With r2SCAN meta-GGA, we obtain for RuFe3Zr4 (space group P4/mmm) an electrons per atom (filled shells, Zr 4d) of 3.1, a band centre from the Fermi level (filled shells, Zr 4d) of -2.27 eV, an electrons per atom (filled shells, Fe 3d) of 6.9, a band centre from the Fermi level (filled shells, Fe 3d) of -1.58 eV, an electrons per atom (filled shells, Ru 4d) of 7.4 and a band centre from the Fermi level (filled shells, Ru 4d) of -2.62 eV. With r2SCAN meta-GGA, we obtain for Pb2Zn3(PO4)2(TeO3)2 (space group P21/c) an electrons per atom (filled shells, P 3p) of 1.0, a band centre from the valence band top (filled shells, P 3p) of -5.29 eV, an electrons per atom (filled shells, Te 5s) of 1.4, a band centre from the valence band top (filled shells, Te 5s) of -8.23 eV, an electrons per atom (filled shells, Te 5p) of 1.9 and a band centre from the valence band top (filled shells, Te 5p) of -4.29 eV. Calculations on AuAg8F6 (space group P-3) with r2SCAN meta-GGA yield an electrons per atom (filled shells, Ag 4d) of 9.8, a band centre from the Fermi level (filled shells, Ag 4d) of -2.97 eV, an electrons per atom (filled shells, Au 5d) of 9.9, a band centre from the Fermi level (filled shells, Au 5d) of -3.03 eV, an electrons per atom (filled shells, F 2p) of 5.7 and a band centre from the Fermi level (filled shells, F 2p) of -4.27 eV. Calculations on Rb2CdNiF6 (space group Fm-3m) with r2SCAN+U yield an electrons per atom (filled shells, Rb 4p) of 6.0, a band centre from the valence band top (filled shells, Rb 4p) of -8.22 eV, an electrons per atom (filled shells, Cd 4d) of 9.9, a band centre from the valence band top (filled shells, Cd 4d) of -5.93 eV, an electrons per atom (filled shells, Ni 3d) of 8.1 and a band centre from the valence band top (filled shells, Ni 3d) of -1.73 eV. Calculations on Al3RuY3Si2 (space group P-62m) with r2SCAN meta-GGA yield an electrons per atom (filled shells, Y 4d) of 2.1, a band centre from the Fermi level (filled shells, Y 4d) of -2.45 eV, an electrons per atom (filled shells, Ru 4d) of 7.5, a band centre from the Fermi level (filled shells, Ru 4d) of -1.92 eV, an electrons per atom (filled shells, Al 3p) of 2.1 and a band centre from the Fermi level (filled shells, Al 3p) of -3.14 eV. With r2SCAN+rVV10, we obtain for InI (space group Cmcm) an electrons per atom (filled shells, In 5s) of 1.8, a band centre from the valence band top (filled shells, In 5s) of -3.44 eV, an electrons per atom (filled shells, In 5p) of 1.2, an electrons per atom (filled shells, I 5p) of 5.2 and a band centre from the valence band top (filled shells, I 5p) of -2.64 eV. With r2SCAN meta-GGA, we obtain for TaSi (space group Immm) an electrons per atom (filled shells, Ta 5d) of 4.2, a band centre from the Fermi level (filled shells, Ta 5d) of -2.36 eV, an electrons per atom (filled shells, Si 3p) of 2.8 and a band centre from the Fermi level (filled shells, Si 3p) of -3.73 eV. Calculations on SnGa6Zn (space group P-1) with r2SCAN meta-GGA yield an electrons per atom (filled shells, Zn 3d) of 9.9, a band centre from the Fermi level (filled shells, Zn 3d) of -7.83 eV, an electrons per atom (filled shells, Ga 4s) of 1.2, a band centre from the Fermi level (filled shells, Ga 4s) of -5.77 eV, an electrons per atom (filled shells, Ga 4p) of 2.0 and a band centre from the Fermi level (filled shells, Ga 4p) of -3.96 eV. Calculations on AgPtSr4 (space group C2/c) with r2SCAN meta-GGA yield an electrons per atom (filled shells, Pt 5d) of 9.6, a band centre from the Fermi level (filled shells, Pt 5d) of -2.99 eV, an electrons per atom (filled shells, Ag 4d) of 9.9 and a band centre from the Fermi level (filled shells, Ag 4d) of -4.97 eV. With r2SCAN meta-GGA, we obtain for C15 Al2Ca an electrons per atom (filled shells, Al 3p) of 2.6 and a band centre from the Fermi level (filled shells, Al 3p) of -2.78 eV. With r2SCAN meta-GGA, we obtain for Pt6MnMo (space group P4/mmm) an electrons per atom (filled shells, Mo 4d) of 5.1, a band centre from the Fermi level (filled shells, Mo 4d) of -3.60 eV, an electrons per atom (filled shells, Mn 3d) of 5.4, a band centre from the Fermi level (filled shells, Mn 3d) of -3.13 eV, an electrons per atom (filled shells, Pt 5d) of 8.9 and a band centre from the Fermi level (filled shells, Pt 5d) of -3.80 eV. Calculations on Zn2AgLa2 (space group P4/mbm) with r2SCAN meta-GGA yield an electrons per atom (filled shells, La 5d) of 2.6, a band centre from the Fermi level (filled shells, La 5d) of -1.54 eV, an electrons per atom (filled shells, La 4f) of 0.2, a band centre from the Fermi level (filled shells, La 4f) of -1.06 eV, an electrons per atom (filled shells, Ag 4d) of 9.8 and a band centre from the Fermi level (filled shells, Ag 4d) of -4.76 eV. With r2SCAN+rVV10, we obtain for LaBa2Se3 (space group P-3m1) an electrons per atom (filled shells, Ba 5p) of 6.0, a band centre from the Fermi level (filled shells, Ba 5p) of -14.28 eV, an electrons per atom (filled shells, La 5d) of 2.1, an electrons per atom (filled shells, La 4f) of 0.2, a band centre from the Fermi level (filled shells, La 4f) of -3.02 eV and an electrons per atom (filled shells, Se 4p) of 5.1. With r2SCAN meta-GGA, we obtain for Ba2BiPdO6 (space group C2/m) an electrons per atom (filled shells, Pd 4d) of 8.2, a band centre from the valence band top (filled shells, Pd 4d) of -2.73 eV, an electrons per atom (filled shells, O 2p) of 5.1 and a band centre from the valence band top (filled shells, O 2p) of -2.14 eV. Calculations on Sr4Y2Cu4Fe2O15 (space group Fmmm) with r2SCAN+U yield an electrons per atom (filled shells, O 2p) of 5.1 and a band centre from the valence band top (filled shells, O 2p) of -2.78 eV. Calculations on AgGa2VO6 (space group C2/c) with r2SCAN meta-GGA yield an electrons per atom (filled shells, Ag 4d) of 9.9, a band centre from the valence band top (filled shells, Ag 4d) of -1.46 eV, an electrons per atom (filled shells, Ga 4s) of 0.5, a band centre from the valence band top (filled shells, Ga 4s) of -6.21 eV, an electrons per atom (filled shells, Ga 4p) of 0.7 and a band centre from the valence band top (filled shells, Ga 4p) of -4.05 eV. With r2SCAN meta-GGA, we obtain for GdNa2IO6 (space group P2_1/c) an electrons per atom (filled shells, O 2p) of 5.0 and a band centre from the valence band top (filled shells, O 2p) of -1.96 eV. Calculations on Bi2CdO2Se2 (space group P42/nmc) with r2SCAN meta-GGA yield an electrons per atom (filled shells, Bi 6s) of 1.8, a band centre from the valence band top (filled shells, Bi 6s) of -9.51 eV, an electrons per atom (filled shells, Bi 6p) of 1.5, a band centre from the valence band top (filled shells, Bi 6p) of -4.18 eV, an electrons per atom (filled shells, Cd 4d) of 10 and a band centre from the valence band top (filled shells, Cd 4d) of -8.02 eV. Calculations on Rb2GdF5 (space group Pnma) with r2SCAN meta-GGA yield an electrons per atom (filled shells, F 2p) of 5.7 and a band centre from the valence band top (filled shells, F 2p) of -1.25 eV. With r2SCAN+rVV10, we obtain for InHg2AgSe4 (space group Cm) an electrons per atom (filled shells, Ag 4d) of 9.8, a band centre from the Fermi level (filled shells, Ag 4d) of -3.47 eV, an electrons per atom (filled shells, Hg 5d) of 10, a band centre from the Fermi level (filled shells, Hg 5d) of -6.97 eV, an electrons per atom (filled shells, In 5s) of 1.0 and a band centre from the Fermi level (filled shells, In 5s) of -6.60 eV. With r2SCAN meta-GGA, we obtain for SrAu4Sn (space group C2/m) an electrons per atom (filled shells, Au 5d) of 9.7, a band centre from the Fermi level (filled shells, Au 5d) of -4.59 eV, an electrons per atom (filled shells, Sn 5s) of 1.7, a band centre from the Fermi level (filled shells, Sn 5s) of -7.37 eV, an electrons per atom (filled shells, Sn 5p) of 3.0 and a band centre from the Fermi level (filled shells, Sn 5p) of -3.37 eV. With r2SCAN meta-GGA, we obtain for Remeika phase Co4Yb3Ge13 an electrons per atom (filled shells, Yb 5d) of 2.2, a band centre from the Fermi level (filled shells, Yb 5d) of -4.91 eV, an electrons per atom (filled shells, Yb 4f) of 13.7, a band centre from the Fermi level (filled shells, Yb 4f) of -0.43 eV, an electrons per atom (filled shells, Co 3d) of 8.0 and a band centre from the Fermi level (filled shells, Co 3d) of -2.05 eV. With r2SCAN meta-GGA, we obtain for Y2CrMnSi2C (space group Cm) an electrons per atom (filled shells, Y 4d) of 2.1, an electrons per atom (filled shells, Cr 3d) of 5.1, a band centre from the Fermi level (filled shells, Cr 3d) of -2.19 eV, an electrons per atom (filled shells, Mn 3d) of 5.7, a band centre from the Fermi level (filled shells, Mn 3d) of -2.65 eV and an electrons per atom (filled shells, Si 3p) of 3.1. Calculations on Al2GaRh5 (space group Pbam) with r2SCAN meta-GGA yield an electrons per atom (filled shells, Al 3p) of 2.0 and a band centre from the Fermi level (filled shells, Al 3p) of -3.94 eV.